DFT results

| crystal | case | functional | remark | TS energy shift, covered minus clean surface, gas-referenced [eV] |
|---|---|---|---|---|
| reaction Sc(Me-amd)3* → Sc(CH3NC(CH3)NCH2)(Me-amd)2* + H* on Al/Sc-terminated Al3Sc(111) precovered with 6.9 CH3 per nm² | 2.03 nm² cell, Me-amd: N,N'-dimethylacetamidinate | optB88-vdW//rev-vdW-DF2 | the same calculation in rev-vdW-DF2 missed its lab check on clean surfaces' barriers; it binds differently on the clean surface | 2.10 |